First-principles data

Within RPBE on rescaled rev-vdW-DF2 geometries, Mo_Si in IrSi(011) (Si-terminated, top-plane site) (c > a > b cell setting) (remark: the same calculation in rev-vdW-DF2 missed its lab check on pure metals) is found to have a Mo-for-Si substitution energy vs. solid molybdenum and silicon of 2.58 eV.
a substitutional Ga impurity at a lattice site 5.4 Å beneath the (100) surface of Cu was studied in rev-vdW-DF2 (remark: this method missed its lab check on pure metals), where its E_subst for Ga replacing Cu, with μ(Ga) = E(GaH3, gas) − (3/2)E(H2, gas) and μ(Cu) = E(solid Cu) per atom equals -1.88 eV.
Within rev-vdW-DF2, N_Si in NiSi2(111) (Si-terminated, top-plane site) (N does not stay on-site when relaxed) (remark: this method missed its lab check on pure metals) is found to have an E_subst for N replacing Si, with μ(N) = E(NH3, gas) − (3/2)E(H2, gas) and μ(Si) = E(solid Si) per atom of 2.69 eV and a seg. energy (ref. like site at depth 4.6 Å, negative favors this site) of -0.15 eV.
the Si-terminated NbSi2(10-12) surface with one Si atom at 0.4 Å depth replaced by Sn was studied in r²SCAN+rVV10 on rescaled rev-vdW-DF2 geometries (remark: the same calculation in rev-vdW-DF2 missed its lab check on pure metals), where its substitutional defect formation energy with chemical potentials from solid α-Sn and solid Si equals -0.19 eV and its seg. energy (ref. like site at depth 4.1 Å, negative favors this site) equals -1.69 eV.